Compound & Space group & Theory & Calculated widest gap near the Fermi level [eV] & Calculated gap between filled and empty levels [eV] \\
\hline
trigonal Ba3 Cu2 Mg2 Sb4 & #164 & DD-RSH-CAM & 0.703 & 0.703 \\